Calculated properties

LAK on r2SCAN geometries gives a Ga atom (neighbours O at 1.83, 1.85, 1.89 and 1.90 Å; nearest metal Ga at 2.66 Å; 2.74 Å from the defect) at an O vacancy (charge +2; the missing O was bonded to 1 In, 2 Ga and 1 Zn; nearest metals In at 2.4 Å, Ga at 2.5 Å, Zn at 2.5 Å, Ga at 2.7 Å and Ga at 3.3 Å) in low-density amorphous InGaZnO4 (5.53 g/cm³) (remark: such values missed their lab check; a learned potential made the glass) a ⁷¹Ga quadrupole coupling C_Q (eQV_zz/h) of -22.6 MHz and an electric-field-gradient (EFG) asymmetry η of 0.50.